Formula	Space group	System	Theory	Theoretical energy band gap [eV]
rhombohedral IrO₃Ti	R3	-	DFT (PBE)	0.0
rhombohedral Ga₂N₇Sc₅	R3̄m	keeping the Sc₅In₂N₇ lattice	DFT (PBE)	0.7